crystal & space group & case & method & volume [A^3/atom] \\
\hline
In$_{2}$GaTe$_{2}$Se & Immm & [010] axis strained uniaxially by -3% & GGA-PBEsol & 25.8 \\